| formula | symmetry | case | method | remark | result |
|---|---|---|---|---|---|
| single W adatom on Ru(0001) with Si in a quarter of its top layer | - | - | r2SCAN+rVV10 | not checked against measurements; the slab's magnetism may be an artefact; the added element's arrangement is assumed | lowest-barrier direction's hop activation energy 0.635 eV; adatom–surface atom exchange barrier, Eex 0.692 eV |
| α-cristobalite-type SiO2(101) with 4.9 CH3/nm² attached to surface silicon atoms | - | O atom (bonded to C and Si of the surface) of reacted atomic O (turned into CH3O (with CH3 from the slab, on Si)), coverage 0.61 × 10¹⁴ cm⁻² | r2SCAN+rVV10 | other products may be lower | adsorbate–surface O–C bond length 1.42 Å; adsorbate–surface O–Si bond length 1.63 Å; height above the topmost non-hydrogen atom of the adsorbate-free surface -0.8 Å |
| reaction Mo(C6H6)2* → Mo(cyclo[CCHCHCHCHCH])(C6H6)* + H* on Mo(110) precovered with 11.4 O per nm² | - | supercell area of 1.75 nm² | r2SCAN+rVV10//rev-vdW-DF2 | the same calculation in rev-vdW-DF2 missed its lab check on clean surfaces' barriers; includes a transfer of charge that depends on the cell, and is probably overstated; the layer has a lower arrangement that the search missed; the barrier may be too high, as the path starts above the reactants' lowest state; the layer rearranges into a higher form than its reference, and a lower one may exist | activation energy (Ea) relative to the adsorbed reactant state 1.24 eV |
| amorphous InGaZnO4 of low density (4.75 g/cm³) | - | Zn atom (bonded to 4 O at 1.89 to 2.07 Å), defect-free, quenched sample 7 | r2SCAN | such values missed their lab check; a learned potential made the glass | ⁶⁷Zn quadrupolar coupling constant C_Q 24.4 MHz; quadrupolar asymmetry parameter ηQ 0.55 |
| gas-phase reaction In(NMe2)3 + H2S → In(NMe2)2(SH) + HNMe2 | - | - | ωB97M(2)//ωB97M-V | not checked against measurements; the reactants first form a complex; the barrier from the reactants' complex may be much higher | one-step enthalpic barrier at 298 K, measured from the isolated reactants -29.0 kJ/mol |
| formation of surface-bound AlI2 and acac fragments from Al(acac)I2 adsorbed on the Al/Co-terminated (110) facet of CoAl | - | acac: acetylacetonate | rev-vdW-DF2 | this method missed its lab check; an adsorbate has partly split; the program warned about an electronic state; the barrier may be far too high, as the path may not begin at the reactant's lowest pose | activation energy (Ea) relative to the adsorbed reactant state 1.57 eV |
| gaseous Fe(allyl)2 | - | name: bis(allyl)iron | ωB97M-V//ωB97X-D3(BJ) | not checked against measurements | VIE 7.07 eV; adiabatic ionization energy (AIE) including structural rearrangement of the cation 6.28 eV |
| surface-hydroxylated m-ZrO2(-111) (4.5 OH_br/nm²) | - | surface O atom (bonded to H and Zr; accepting an H bond from O; 0.4 Å above the adsorbate-free surface's top heavy atom) beside intact adsorbed acetic acid, coverage 0.75 × 10¹⁴ cm⁻² | r2SCAN+rVV10 | at best metastable, as a reacted form is lower; a bond of the surface opens | length of the O–H bond 0.96 Å; length of the O–Zr bond 2.14 Å; length of the hydrogen bond accepted from oxygen, measured between H and the acceptor 1.35 Å |
| gaseous MoCl2 | - | - | PBE0-D3(BJ) | - | molecular dipole 2.56 D; energy of the highest occupied molecular orbital -6.72 eV; computed ε_LUMO − ε_HOMO 3.21 eV; ZPE correction to the electronic energy 5.2 kJ/mol; entropy at 298 K and standard pressure 314 J/(mol K); harmonic vibrational frequency of the most intense IR band 419 cm^-1 |
| thermal ALD of RuAl on Al-terminated RuAl(100) from Ru(Me-amd)2(CO)2, then Al(N(CH3)2)3, then H2 | - | doses: 10 Pa for 2 s then 100 Pa for 10 s then 100 Pa for 10 s, with 5 s purges, Me-amd: N,N'-dimethylacetamidinate | a mean-field microkinetic model on r2SCAN+rVV10//rev-vdW-DF2 (worse than guessing on published processes) | this model missed its lab check; depends on steps whose barriers are unknown; growth from the precursor alone may be false; the precursor already loosens a ligand as it lands; the model has no sink for the precursor's carbon, so any that stays limits growth; growth, off the film's composition, with solid C favoured; the co-reactant alone keeps depositing its own metal | net Al gain per ALD cycle at a substrate temperature of 400 °C 9.1 atoms/nm²; net Ru gain per ALD cycle at a substrate temperature of 400 °C 0.25 atoms/nm² |
| gas-phase reaction CH3NHCCH → CHCNH + CH3 | - | - | CCSD(T)//PBE0-D3(BJ) | - | enthalpy of reaction at 298 K 279.8 kJ/mol |
| LaPt2Si2 | P4/nmm | r²SCAN geometry | r2SCAN + Boltzmann transport with a constant mean free path | not checked against measurements | three-axis average of the transverse orbital MR at a field-mean free path product of 100 T nm 2.5 %; three-axis average of the transverse orbital MR at a field-mean free path product of 1000 T nm 60 %; orbital Δρ∥/ρ0 averaged over three axes at Bℓ = 100 T·nm 0.97 %; orbital Δρ∥/ρ0 averaged over three axes at Bℓ = 1000 T·nm 16 % |